First-principles data

Task: estimate the DFT-HSE06 result for F at the O position complexed with N at the O position in monoclinic hafnium oxide [P2_1/c] (energetically preferred configuration in each charge state) (remark: the pair may not be bound; the supercell may bias an open shell's anisotropy; not checked against measurements).
Answer: ∂E^f/∂ε_biax, (001) plane, tensile ε > 0, q = +3, E_F = VBM -19 meV/% and strain derivative of the defect formation energy under uniaxial tension along [100], charge state +3, Fermi level at the VBM 48 meV/%

Q: What does DD-r2SCAN give for an Al vacancy complexed with H in an interstitial position in theta-alumina (energetically preferred configuration in each charge state) (remark: the supercell may bias an open shell's anisotropy; not checked against measurements)?
A: The rate of change of formation energy with (001) in-plane biaxial tensile strain at charge 0 is 99 meV/% and the strain derivative of the defect formation energy under uniaxial tension along [100], charge state 0 is -27 meV/%.

Q: What does DD-r2SCAN give for Li at the Zn position in IGZO (InGaZnO4) [P2/m] (cation-ordered structure, lowest-energy configuration for each charge state) (remark: the supercell may bias an open shell's anisotropy; not checked against measurements)?
A: The rate of change of formation energy with (001) in-plane biaxial tensile strain at charge 0 is 27 meV/% and the strain derivative of the defect formation energy under uniaxial tension along [100], charge state 0 is -3 meV/%.